Calculated properties

* trigonal TlSrCrCl6 [P-31c, trigonal]: r2SCAN+U+rVV10 average Bader charge of Tl 0.79 e, average Bader charge of Sr 1.64 e, average Bader charge of Cr 1.67 e, average Bader charge of Cl -0.68 e
* monoclinic KNaTlCl3 [P21/m, monoclinic]: r2SCAN+rVV10 average Bader charge of K 0.86 e, average Bader charge of Na 0.87 e, average Bader charge of Tl 0.69 e, average Bader charge of Cl -0.81 e
* tetragonal Ga4GeSb2Se [I-42m, tetragonal]: r2SCAN+rVV10 average Bader charge of Ga 0.49 e, average Bader charge of Ge -0.35 e, average Bader charge of Sb -0.40 e, average Bader charge of Se -0.80 e
* tetragonal La2MgRh3Sn4 [P-4m2, tetragonal]: r2SCAN average Bader charge of La 1.56 e, average Bader charge of Mg 1.51 e, average Bader charge of Rh -1.16 e, average Bader charge of Sn -0.29 e
* orthorhombic La2NiPdZn4 [Amm2, orthorhombic]: r2SCAN average Bader charge of La 1.37 e, average Bader charge of Ni -0.72 e, average Bader charge of Pd -1.03 e, average Bader charge of Zn -0.25 e
* Pd2ZrAl [R-3m]: r2SCAN average Bader charge of Pd -1.50 e, average Bader charge of Zr 1.73 e, average Bader charge of Al 1.26 e
* Sc3Mg4Au4 [Immm]: r2SCAN average Bader charge of Sc 1.58 e, average Bader charge of Mg 1.46 e, average Bader charge of Au -2.65 e
* Mn8Ru [I4/mmm]: r2SCAN average Bader charge of Mn 0.13 e, average Bader charge of Ru -1.04 e
* monoclinic CsYBeF6 [P21/m, monoclinic]: r2SCAN average Bader charge of Cs 0.93 e, average Bader charge of Y 2.43 e, average Bader charge of Be 1.78 e, average Bader charge of F -0.86 e
* CaTiF5 [P21/c]: r2SCAN+U average Bader charge of Ca 1.71 e, average Bader charge of Ti 2.22 e, average Bader charge of F -0.79 e
* rhombohedral YCo2Cu [R3m, rhombohedral]: r2SCAN average Bader charge of Y 1.71 e, average Bader charge of Co -0.53 e, average Bader charge of Cu -0.65 e
* Sr2Pt4AgGe3 [P-4m2]: r2SCAN average Bader charge of Sr 1.45 e, average Bader charge of Pt -0.96 e, average Bader charge of Ag -0.03 e, average Bader charge of Ge 0.32 e
* monoclinic LiHfF5 [C2/c, monoclinic]: r2SCAN average Bader charge of Li 0.92 e, average Bader charge of Hf 2.93 e, average Bader charge of F -0.77 e
* tetragonal Sr4AgIn3 [P4/mmm, tetragonal]: r2SCAN average Bader charge of Sr 1.28 e, average Bader charge of Ag -1.27 e, average Bader charge of In -1.28 e
* tetragonal Sr2Rh3CuGa4 [P-4m2, tetragonal]: r2SCAN average Bader charge of Sr 1.39 e, average Bader charge of Rh -1.04 e, average Bader charge of Cu -0.27 e, average Bader charge of Ga 0.15 e
* Y3FeGe3 [C2/m]: r2SCAN average Bader charge of Y 1.56 e, average Bader charge of Fe -0.20 e, average Bader charge of Ge -1.50 e
* monoclinic Fe7Co [C2/m, monoclinic]: r2SCAN average Bader charge of Fe 0.04 e, average Bader charge of Co -0.27 e
* Cu4Se3 [Fd-3m]: r2SCAN average Bader charge of Cu 0.48 e, average Bader charge of Se -0.65 e
* tetragonal Sr2Mg4Sn3Bi [P-4m2, tetragonal]: r2SCAN average Bader charge of Sr 1.41 e, average Bader charge of Mg 1.46 e, average Bader charge of Sn -2.40 e, average Bader charge of Bi -1.46 e
* tetragonal Hf2GeAs [P4/mmm, tetragonal]: r2SCAN average Bader charge of Hf 1.69 e, average Bader charge of Ge -1.67 e, average Bader charge of As -1.70 e
* hexagonal ordered Sr0.5Ca0.5As [P-62m, hexagonal]: r2SCAN+rVV10 average Bader charge of Sr 1.39 e, average Bader charge of Ca 1.44 e, average Bader charge of As -1.41 e
* orthorhombic Mg2MnPt3 [Cmmm, orthorhombic]: r2SCAN average Bader charge of Mg 1.62 e, average Bader charge of Mn 0.97 e, average Bader charge of Pt -1.41 e
* Ca3Mg2Al [P4/mmm]: r2SCAN average Bader charge of Ca 1.23 e, average Bader charge of Mg -1.00 e, average Bader charge of Al -1.69 e
* tetragonal Sc4Ir5In [P4/mmm, tetragonal]: r2SCAN average Bader charge of Sc 1.64 e, average Bader charge of Ir -1.47 e, average Bader charge of In 0.81 e
* monoclinic Sr2Ag6InGa [C2/m, monoclinic]: r2SCAN average Bader charge of Sr 1.44 e, average Bader charge of Ag -0.47 e, average Bader charge of In -0.08 e, average Bader charge of Ga -0.01 e
* monoclinic Li2AuCd2 [C2/m, monoclinic]: r2SCAN average Bader charge of Li 0.86 e, average Bader charge of Au -1.28 e, average Bader charge of Cd -0.22 e
* monoclinic AgGa6Al5 [C2/m, monoclinic]: r2SCAN average Bader charge of Ag -0.32 e, average Bader charge of Ga -0.75 e, average Bader charge of Al 0.97 e
* Hf4CoCu3 [Pmm2]: r2SCAN average Bader charge of Hf 1.38 e, average Bader charge of Co -1.52 e, average Bader charge of Cu -1.34 e
* MgPdPtCu [Pmmm]: r2SCAN average Bader charge of Mg 1.62 e, average Bader charge of Pd -0.64 e, average Bader charge of Pt -1.10 e, average Bader charge of Cu 0.12 e
* tetragonal Mn2Co5GeB2 [P4/mbm, tetragonal]: r2SCAN average Bader charge of Mn 0.82 e, average Bader charge of Co -0.16 e, average Bader charge of Ge 0.01 e, average Bader charge of B -0.41 e
* monoclinic Cu2Si2AsP3 [C2, monoclinic]: r2SCAN average Bader charge of Cu 0.29 e, average Bader charge of Si 1.80 e, average Bader charge of As -0.68 e, average Bader charge of P -1.17 e
* orthorhombic Ca2AgGa3 [Fmmm, orthorhombic]: r2SCAN average Bader charge of Ca 1.38 e, average Bader charge of Ag -0.86 e, average Bader charge of Ga -0.63 e